First-principles data

r2SCAN meta-GGA gives orthorhombic Nb₂Ba₂O₇ (Cmc2₁) an incompressibility of 72 GPa.